[r2SCAN with HSE06 band edges] anatase TiO2, silver interstitial, under the most favorable growth conditions for the defect (remark: further charges may be stable): E_form at the VBM (q = +3) = -3.48 eV, E_form at the VBM (q = +2) = -1.80 eV, E_form at the VBM (q = +1) = 0.15 eV